DFT results

We ran PBEsol on a dysprosium aluminate(001) slab (No. 62) (d_slab = 5.2 Å) and found that its electron affinity (EA) is 3.84 eV.